Calculations on trigonal potassium hexafluorovanadate(V) (P-31c) with HSE06 yield a calculated least direct gap of 5.21 eV.